Calculated properties

* La4RhAg3 [Pmm2, orthorhombic]: PET-MAD-S 1.6 (machine-learned potential) Hill-averaged shear modulus GH 13.42 GPa, E_Hill 36.98 GPa, VRH Poisson's ratio 0.377, isotropic aggregate VP 3.022 km s⁻¹, transverse sound velocity vt of the polycrystalline aggregate 1.341 km s⁻¹, θD from elastic constants 149.6 K
* Ba4P2S [Fd-3m]: r2SCAN Hill-averaged shear modulus GH 6.32 GPa, E_Hill 17.70 GPa, elastic stiffness constant C11 33.47 GPa, elastic stiffness constant C12 27.51 GPa, elastic stiffness constant C44 10.39 GPa
* TiMo2Si3C6 [P3m1, trigonal]: PET-OMat-S (machine-learned potential) Hill-averaged shear modulus GH 66.31 GPa, E_Hill 178.2 GPa, elastic stiffness constant C11 299.8 GPa, elastic stiffness constant C12 114.8 GPa, elastic stiffness constant C13 130.1 GPa, elastic stiffness constant C33 379.4 GPa
* Ta2MoFe [Fm-3m]: MACE-MPA-0 (machine-learned potential) Hill-averaged shear modulus GH 97.89 GPa, E_Hill 261.7 GPa, elastic stiffness constant C11 447.2 GPa, elastic stiffness constant C12 176.6 GPa, elastic stiffness constant C44 78.64 GPa, VRH Poisson's ratio 0.337
* Lu2ZnSi [P4/mmm, tetragonal]: SevenNet-0 (machine-learned potential) Hill-averaged shear modulus GH 20.35 GPa, E_Hill 56.01 GPa, elastic stiffness constant C11 101.4 GPa, elastic stiffness constant C12 56.15 GPa, elastic stiffness constant C13 67.36 GPa, elastic stiffness constant C33 95.96 GPa
* Bi3In3ZrTe8 [R-3m]: PBEsol Hill-averaged shear modulus GH 20.29 GPa, E_Hill 50.47 GPa, elastic stiffness constant C11 64.04 GPa, elastic stiffness constant C12 16.14 GPa, elastic stiffness constant C13 24.11 GPa, elastic stiffness constant C33 41.83 GPa
* Zn3Hg4STe6 [R3m, rhombohedral]: PET-OMAD-S (machine-learned potential) Hill-averaged shear modulus GH 14.02 GPa, E_Hill 38.07 GPa, elastic stiffness constant C11 63.09 GPa, elastic stiffness constant C12 34.70 GPa, elastic stiffness constant C13 31.49 GPa, elastic stiffness constant C33 82.15 GPa
* PtNi2CuCo4 [P4mm, tetragonal]: PBEsol (remark: doubtful) Hill-averaged shear modulus GH 108.9 GPa, VRH Poisson's ratio 0.293
* ZrNbZn6 [Amm2, orthorhombic]: MACE-MPA-0 (machine-learned potential) Hill-averaged shear modulus GH 75.85 GPa, E_Hill 193.3 GPa, maximum phonon frequency at Γ (simulation cell) 220.5 cm^-1, total-energy difference E − E(ordered P4/mmm) 0.216 meV per atom, VRH Poisson's ratio 0.274, isotropic aggregate VP 5.718 km s⁻¹
* AgCu2GaSe4 [I-42m]: PET-OMat-S (machine-learned potential) Hill-averaged shear modulus GH 12.81 GPa, E_Hill 35.86 GPa, elastic stiffness constant C11 71.86 GPa, elastic stiffness constant C12 58.59 GPa, elastic stiffness constant C13 53.20 GPa, elastic stiffness constant C33 64.73 GPa
* Zr3Pd4Sb2As2 [I-42m, tetragonal]: MACE-MPA-0 (machine-learned potential) Hill-averaged shear modulus GH 22.96 GPa, E_Hill 62.97 GPa, elastic stiffness constant C11 107.4 GPa, elastic stiffness constant C12 58.59 GPa, elastic stiffness constant C13 73.75 GPa, elastic stiffness constant C33 108.7 GPa
* AgH2OCl [Pmma, orthorhombic]: LDA Hill-averaged shear modulus GH 7.32 GPa, E_Hill 20.92 GPa, VRH Poisson's ratio 0.429, isotropic aggregate VP 3.705 km s⁻¹, transverse sound velocity vt of the polycrystalline aggregate 1.305 km s⁻¹
* Li2WS4 [I-42m]: rev-vdW-DF2 Hill-averaged shear modulus GH 8.85 GPa, E_Hill 21.94 GPa, elastic stiffness constant C11 45.31 GPa, elastic stiffness constant C12 3.09 GPa, elastic stiffness constant C13 8.61 GPa
* FeCo6Ge [P-6m2]: PET-OMat-S (machine-learned potential) Hill-averaged shear modulus GH 85.65 GPa, E_Hill 207.6 GPa, elastic stiffness constant C11 254.0 GPa, elastic stiffness constant C12 83.93 GPa, elastic stiffness constant C13 34.10 GPa, elastic stiffness constant C33 270.4 GPa
* Ba2CaRu3O9 [R-3m, rhombohedral]: SevenNet-l3i5 (machine-learned potential) Hill-averaged shear modulus GH 16.60 GPa, E_Hill 47.34 GPa, elastic stiffness constant C11 160.1 GPa, elastic stiffness constant C12 86.93 GPa, elastic stiffness constant C13 71.59 GPa, elastic stiffness constant C33 176.9 GPa
* Mo4CoGaS8 [F-43m, cubic]: MACE-MPA-0 (machine-learned potential) Hill-averaged shear modulus GH 47.44 GPa, E_Hill 128.1 GPa, elastic stiffness constant C11 194.9 GPa, elastic stiffness constant C12 116.2 GPa, elastic stiffness constant C44 53.74 GPa, VRH Poisson's ratio 0.350